{"compound": "Y-Ga compound YGa2", "space_group": "P6/mmm, no. 191", "system": "(11-22) surface", "method": "r²SCAN", "surface energy [J/m²]": 1.25}